formula  space group  system  functional  energy gap of the paramagnetic phase in the DMFT optical-response calculation [eV]  R(633 nm) from DMFT [%]  α(633 nm) from DMFT [per μm]  ratio of DMFT to DFT optical spectral weight up to 0.5 eV [%]  DMFT solar absorptance of a flat metal surface [%]  DMFT luminous transmittance of a 10 nm thick metallic film [%]
Al3CoZr2  #166  double counting: fixed, kelvin: 600, wavelength: 633  r²SCAN+DMFT at 600 K with a fixed double counting  0.0  55  65.3  94  43  24